Computed values

CoRuIr3 (C2/m) by r2SCAN → elastic modulus c11 585 GPa, elastic modulus c12 192 GPa, elastic modulus c13 239 GPa, elastic modulus c22 600 GPa, elastic modulus c23 195 GPa, elastic modulus c33 492 GPa